Computed values

[r2SCAN+D3(BJ)] rhombohedral Sc8AsP3Se4 (R-3m, no. 166): DOS within ~0.4 eV of EF = 0.391 states/eV per atom
[HISS] (001) monoclinic In3Ag2Au5 surface (C2/c, no. 15), 7.7 Å thin film: calculated bandgap = 0.00 eV
[vdW-DF3-opt1] Ti2V3C4 (C2/m), (001) surface, 12.7 Å film: DOS within ~0.2 eV of EF = 0.624 states/eV per atom
[DFT-HSE06] FePt2Ga (I4/mmm), (100) surface, 5.8 Å film: calculated bandgap = 0.00 eV